First-principles data

1. AlH2(N,N'-dimethylacetamidinate) adsorbed on Co(0001), Me-amd: N,N'-dimethylacetamidinate: rev-vdW-DF2 (remark: this method missed its lab check on binding energies) harmonic Gibbs free energy of adsorption at 10 Pa and 200 °C -0.80 eV, harmonic Gibbs free energy of adsorption at 10 Pa and 300 °C -0.48 eV, harmonic Gibbs free energy of adsorption at 10 Pa and 400 °C -0.17 eV